r2SCAN+rVV10 run on (101)-oriented α-cristobalite SiO2 with 4.9 single surface silanol groups per square nanometer, etch step (*O)3SiBr + HCl(g) → (*O)3SiCl + HBr(g) (HCl replacing Br), 1.63 nm² supercell finished: Si-Cl distance at the transition state (a bond that the reaction forms) = 2.43 Å, Br-H distance at the transition state (a bond that the reaction forms) = 1.68 Å, scissile Cl–H bond length in the transition structure = 1.53 Å, scissile Si–Br bond length in the transition structure = 2.72 Å, lower bound on the imaginary frequency of the transition state = 258 cm^-1
PBE0-D3(BJ)/SMD//B3LYP-D4 run on aq. reaction producing GeF(OH)3 + SH(GeH3) from HF + Ge(OH)3(SGeH3), 1 M undissociated species in pure water, implicit solvent only (remark: checked against only a few measurements; the continuum hydrates HF too weakly) finished: ΔG_rxn at 25 °C = -11.8 kJ mol⁻¹
LAK on r2SCAN geometries run on non-crystalline InGaZnO4 formed by cooling at 3 kelvin per picosecond, O atom (bonded to 1 In and 2 Ga; 2.52 Å from the defect) at an O vacancy holding two H (charge +2; as one H on metal and a hydroxyl; the missing O was bonded to 2 In and 1 Ga; nearest metals Ga at 1.9 Å, In at 2.0 Å, In at 2.3 Å, Ga at 3.3 Å and Zn at 3.6 Å) (remark: such values missed their lab check; a learned potential made the glass) finished: ¹⁷O quadrupole coupling constant (C_Q) = 5.11 MHz
rev-vdW-DF2 run on H-transfer step from adsorbed N2H4 to the W(110) surface, N2H4* → NH2NH* + H* finished: transition-state N–H bond length for the bond being broken = 1.39 Å, magnitude of the imaginary vibrational wavenumber at the saddle point, slab kept rigid = 1401 cm^-1, net atomic Bader charges summed over the adsorbate in the transition state = -0.36 e, ZPE correction to the forward barrier = -0.22 eV